Calculated properties

Compound; Symmetry; Method; Fermi-level DOS projected onto Sr 4d orbitals (per eV per Sr atom); Fermi-level DOS projected onto Sc 3d orbitals (per eV per Sc atom); Fermi-level DOS projected onto Rh 4d orbitals (per eV per Rh atom); Fermi-level DOS projected onto Sn 5s orbitals (per eV per Sn atom); Fermi-level DOS projected onto Sn 5p orbitals (per eV per Sn atom)
Rh4ScSn3Sr2; #115; r²SCAN; 0.41; 0.56; 0.35; 0.035; 0.37